First-principles data

With PBE0@PBE, we obtain for magnesium oxide(110) (Fm-3m, cubic) (thickness t = 19.3 Å) an electron affinity of 1.9 eV. In the lab, MgO (Fm-3m) shows an electron affinity of 0.85 eV.

With DFT-PBEsol, we obtain for Ge1 O4 Si1(100) (Cmmm, orthorhombic) (thickness t = 6.1 Å) an electron affinity of 5.3 eV.

With DFT-PBE, we obtain for the (0001) surface of Mg3P2 (P-3m1) (13.0 Å film) an electron affinity of 2.1 eV.

Calculations on cubic gallium arsenide(110) (thickness t = 22.0 Å) with AM05 yield an electron affinity of 4.0 eV. As measured, it has an electron affinity of 4.07 eV (single crystal, (110) face, photoelectric threshold minus gap).

Calculations on S3 Sb4 Te3(010) (C2/m, monoclinic) (thickness t = 4.1 Å) with DFT-PBE yield an electron affinity of 3.6 eV.

With HSE06@PBE, we obtain for a sheet of Cd2AsPSe6 (remark: doubtful) an electron affinity of 4.1 eV.

Calculations on a sheet of Sb2SSeTe (R3m) (2 layers) with HSE06@PBE (remark: doubtful) yield an electron affinity of 5.4 eV.

With PBE0@PBE, we obtain for Bi2 Na2 S3 Te1(010) (Cm, monoclinic) (thickness t = 4.2 Å) an electron affinity of 2.3 eV.

With DFT-HSE06, we obtain for CsGaS2-mC16(001) (thickness t = 5.5 Å) an electron affinity of 1.9 eV.

Calculations on a slab model of the (11-20) surface of Al1 Ga1 N2 (thickness: approx. 8 Å) with DFT-r2SCAN yield an electron affinity of 3.3 eV.

With DFT-PBEsol, we obtain for Hg2 S1 Se1(11-20) (P3m1, trigonal) (thickness t = 8.7 Å) an electron affinity of 4.8 eV.

Calculations on the (0001) surface of SnO2 (P3121) (6.3 Å film) with HSE06@PBE yield an electron affinity of 6.2 eV. Measurements on SnO2 (P42/mnm) find an electron affinity of 4.8 eV.

With DFT-PBE, we obtain for the (11-20) surface of InAlPAs (P3m1) (8.2 Å film) an electron affinity of 3.8 eV.

With DFT-r2SCAN, we obtain for the (100) surface of CsCNS (Pnma) (8.2 Å film) an electron affinity of 0.9 eV.

Calculations on Al2 As1 Ga1 P2(010) (Imm2, orthorhombic) (thickness t = 5.9 Å) with HSE06@PBE yield an electron affinity of 4.7 eV.

With DFT-PBEsol, we obtain for C3 Cd2 Mg1 N6(010) (C2/m, monoclinic) (thickness t = 5.2 Å) an electron affinity of 2.8 eV.

With HSE06@PBE, we obtain for Al3 As4 In1(010) (Cm, monoclinic) (thickness t = 10.2 Å) an electron affinity of 4.2 eV.

With DFT-PBE, we obtain for Al1 As1 Ga2 Sb2(100) (Imm2, orthorhombic) (thickness t = 8.6 Å) an electron affinity of 4.2 eV.

Calculations on vacancy-ordered double perovskite cesium hexachlorostannate(111) (thickness t = 17.9 Å) with PBE+D3 yield an electron affinity of 4.2 eV.

Calculations on alumina(11-20) (R3m, rhombohedral) (thickness t = 10.6 Å) with DFT-r2SCAN yield an electron affinity of 3.1 eV. As measured, Al2O3 (amorphous) has an electron affinity of 3 eV.

Calculations on the (100) surface of tetragonal SrTiO3 (I4/mcm) (10.9 Å film) with DFT-PBE yield an electron affinity of 3.8 eV. When SrTiO3 (Pm-3m) is measured, the electron affinity is 3.9 eV.

With HSE06@PBE, we obtain for a (001) slab of stishovite (silica) (thickness t = 8.1 Å) an electron affinity of 3.7 eV. Measurements on SiO2 (amorphous) find an electron affinity of 0.9 eV (300 K, approximate).

With PBE0@PBE, we obtain for a nanosheet of O4 Pb3 Sn1 (I4mm, tetragonal) (thickness of 3 layers) (remark: doubtful) an electron affinity of 1.6 eV.

With DFT-PBE, we obtain for the (010) surface of InAl2AsSb2 (Cm) (8.7 Å film) an electron affinity of 3.9 eV.